{"formula": "Mn3Ta5", "sg": "P4/mmm, No. 123", "xc": "MACE-MPA-0 (machine-learned potential)", "volume [Å³/atom]": 15.3}
{"formula": "PtCoRhV", "sg": "Pmmm, No. 47", "xc": "PBEsol+SOC", "computed band gap [eV]": 0.00}